{"formula": "Bi2CuLa", "sg": "P4/nmm", "xc": "r²SCAN", "formation energy [eV/atom]": -0.64}
{"formula": "CrRuP4", "sg": "P2/m", "xc": "r2SCAN+rVV10", "formation energy [eV/atom]": -0.54}
{"formula": "Mn3O5", "sg": "P-1", "xc": "PBE+U", "formation energy [eV/atom]": -1.85}
{"formula": "ZnCsBr3", "sg": "Pm-3m", "xc": "r2SCAN+rVV10", "formation energy [eV/atom]": -1.41}
{"formula": "ScLiRb2Sb2", "sg": "Ibam", "xc": "r²SCAN", "formation energy [eV/atom]": -0.86}
{"formula": "ReLi4O5", "sg": "I4/m", "xc": "r²SCAN", "formation energy [eV/atom]": -2.08}
{"formula": "CsSn2I5", "sg": "P4/mmm", "xc": "r2SCAN+rVV10", "formation energy [eV/atom]": -0.77}
{"formula": "OsSc4Cl5", "sg": "C2/m", "xc": "r²SCAN", "formation energy [eV/atom]": -1.72}